DFT results

## KEuPd5Zn5 in Cmm2
PET-OMat-S (machine-learned potential) results
frequency of the lowest Γ-point optical mode (negative values denote imaginary frequencies): 47.99 cm-1

## δ-WN in P-6m2, +3% biaxial strain in the (0001) plane, other dimensions held
PET-MAD-S 1.6 (machine-learned potential) results
frequency of the lowest Γ-point optical mode (negative values denote imaginary frequencies): 320.6 cm-1

## SnGeO4 in Cmmm, -3% uniaxial deformation along [001]
PET-MAD-S 1.6 (machine-learned potential) results
frequency of the lowest Γ-point optical mode (negative values denote imaginary frequencies): 112.6 cm-1

## NbW2Si6 in C222
PET-MAD-S 1.6 (machine-learned potential) results
frequency of the lowest Γ-point optical mode (negative values denote imaginary frequencies): 156.8 cm-1

## rock-salt TiC in Fm-3m, +1.5% biaxial strain in the (001) plane
MEAM (force field) results
frequency of the lowest Γ-point optical mode (negative values denote imaginary frequencies): 679.4 cm-1

## NbMoN2 in P-3m1
PET-OMat-S (machine-learned potential) results
frequency of the lowest Γ-point optical mode (negative values denote imaginary frequencies): 162.1 cm-1

## Ta4CN in P-3
PET-OMat-S (machine-learned potential) results
frequency of the lowest Γ-point optical mode (negative values denote imaginary frequencies): 76.60 cm-1

## CuPt-type InGaP2, (0001)-plane biaxial strain: -2%
GFN1-xTB (tight binding) results
frequency of the lowest Γ-point optical mode (negative values denote imaginary frequencies): 51.48 cm-1

## NaSrIn3P4 in P-43m
RPBE+D3 results
frequency of the lowest Γ-point optical mode (negative values denote imaginary frequencies): 61.16 cm-1

## InGaSSe, sheet
PET-OMat-S (machine-learned potential) results
frequency of the lowest Γ-point optical mode (negative values denote imaginary frequencies): 42.30 cm-1

## barium chloride in P-62m, -1% uniaxial deformation along [11-20]
DFT (PBEsol) results
frequency of the lowest Γ-point optical mode (negative values denote imaginary frequencies): 41.94 cm-1

## 3R-copper indium oxide, -3% uniaxial deformation along [0001]
PET-OMat-S+D3(BJ) (machine-learned potential) results
frequency of the lowest Γ-point optical mode (negative values denote imaginary frequencies): 130.5 cm-1